DFT results

| Formula | Space group | Functional | Result |
|---|---|---|---|
| Cd8HgMg15Te8Se16 | P1 | HSEsol | calculated E_gap 2.51 eV |
| Al6PdSr(101) surface | P4/mmm | r2SCAN | surface formation energy 1.13 J m⁻² |